According to r²SCAN+rVV10//rev-vdW-DF2, the reaction Rh(CH2CHCHCH2)(Cp)* → Rh(CH2CHCHCH2)* + (Cp)* on Rh(111) precovered with 1.9 (Cp) per nm² (1.57 nm² cell) (remark: the same calculation in rev-vdW-DF2 missed its lab check on clean surfaces' barriers; no saddle, as the path falls straight to the products; the slab's lower magnetic state isn't used; the top lies below the separated reactants or products) has an apparent activation energy along the proposed path, relative to the reactant in the gas phase of -2.15 eV.